Simulation summary

DFT-HSE06 gives the As_{i} defect in tetragonal ZrO2 (remark: this charge state isn't settled) a minimum As–O interatomic distance in charge state +5 of 1.78 Å, a minimum As–O interatomic distance in charge state +3 of 1.76 Å, a minimum As–O interatomic distance in charge state +1 of 1.90 Å, a minimum As–O interatomic distance in charge state -1 of 1.87 Å, a minimum As–O interatomic distance in charge state -2 of 2.33 Å and a minimum As–Zr interatomic distance in charge state -3 of 2.58 Å. DFT (LDA) gives perovskite SrTiO3 with 1 Sc and 1 Nb both substituting for Ti per 4 formula units (lowest-energy configuration found, zero stress, space group P1) (remark: not checked against measurements) a calculated band gap of 2.11 eV. optB88-vdW//rev-vdW-DF2 gives cyclic surface species [CH(SiH3)CHCHCHCH] on the Si termination of Mo3Si(110) (remark: the same calculation in rev-vdW-DF2 missed its lab check on binding energies) a harmonic Gibbs free energy of adsorption at 10 Pa and 200 °C of -0.39 eV, a harmonic Gibbs free energy of adsorption at 10 Pa and 300 °C of -0.08 eV and a harmonic Gibbs free energy of adsorption at 10 Pa and 400 °C of 0.22 eV. HSE06 on r²SCAN+rVV10 geometries predicts that a free-standing (101) film of 8 cation layers cut from polar orthorhombic (Pca21) Hf0.5Zr0.5O2 (polar axis c, Hf and Zr in alternate planes, with 2 × (F⁻ added on the positive face and O replaced by F on the negative face) per 37 Å² cell) (remark: not checked against measurements; it may have no barrier to the lower form; only metastable) has a vacuum level (VL) offset of the +P face with respect to the −P face of -1.21 eV and an ionisation energy change ΔIE from the bare film (bulk band-edge reference, two-face average) of 0.03 eV. rev-vdW-DF2 predicts that Ta(NMe2)5 adsorbed on TiN(111), with a full layer of O in the places of the next N (molecular adsorbate, areal density 0.68 nm⁻²) (remark: not checked against measurements; partly dissociated, with a bond stretched by over 18%; an idealized termination; a bond of the surface opens) has an Ead (negative values indicate attraction to the surface) of -1.63 eV. ωB97M-V//ωB97X-D3(BJ) gives the gas-phase dissociation TiCl3(OMe)⁺ → TiCl3 + OCH3⁺ (rearranged) (remark: not checked against measurements; unsure, as CCSD(T) disagrees) an energy of dissociation at 0 K of 0.28 eV. DFT-r2SCAN predicts that the C_{N}–C_{Si} complex in beta-Si3N4 (charge state -3, at the N site coordinated by 3 Si at 1.73–1.74 Å) has a Bader charge of one N atom 1.8 Å from the defect center of -1.94 e, an average Bader charge of 2 Si atoms 2.4 Å from the defect center of 3.02 e, a Bader charge of one N atom 2.5 Å from the defect center of -2.22 e, a Bader charge of one Si atom 2.6 Å from the defect center of 3.00 e, a Bader charge of one N atom 2.7 Å from the defect center of -2.22 e and a Bader charge of one Si atom 2.7 Å from the defect center of 3.07 e. DFT-r2SCAN gives an O vacancy with added NH near the interface of amorphous Al2O3 on amorphous In3GaZn2O8 (0.4 Å into the amorphous In3GaZn2O8 from interface 1) (remark: one site in one model; not checked against measurements) a BE relative to a free NH radical (positive = bound), charge state +1 initial and final of 3.85 eV and a BE relative to a free NH radical (positive = bound), charge state 0 initial and final of 4.87 eV.